Simulation summary

compound	symmetry	case	theory	remark	specific surface energy [J/m2]
copper hafnium phosphide CuHfP2	P4/nmm	(101) facet, t_film = 9.9 Å	r²SCAN+SOC	-	1.33
barium indium telluride Ba2InTe4	P21/m	(100) facet, t_film = 7.8 Å	r²SCAN+SOC	-	0.39
L12 TiPd3	Pm-3m	(311) facet, t_film = 4.7 Å	EAM (force field)	-	1.64
Ru-Co-Ni-Al compound Ru2Co2NiAl5	R-3m	(11-20) facet, t_film = 8.2 Å	r2SCAN meta-GGA	-	2.44
barium nickel germanide BaNiGe	Cmce	(001) facet, t_film = 7.7 Å	r2SCAN meta-GGA	-	1.07
Co-Au-Sn compound CoAuSn4	P4/mmm	(101) facet, t_film = 7.4 Å	r²SCAN+rVV10	-	0.69
B5N4P	I-4	(100) surface, 9.0 Å film	r²SCAN+D4	-	3.30
V-Rh-Pd compound V2RhPd2	I4/mmm	(001) facet, t_film = 9.4 Å	vdW-DF3-opt1	-	1.55
Pd-Ni-Au-Sn compound PdNi2Au3Sn6	P-3m1	(10-10) facet, t_film = 7.1 Å	HSE06 hybrid DFT	doubtful: it includes the strain energy of another functional's geometry	0.90
cesium rhenium chloride CsReCl6	R-3	(11-20) facet, t_film = 4.7 Å	r2SCAN meta-GGA	-	0.06
MoNiCu2	P4mm	(110) surface, 3.7 Å film	r2SCAN meta-GGA	-	2.18
MgTiAu4	P4/mmm	(110) surface, 7.2 Å film	r2SCAN meta-GGA	-	1.08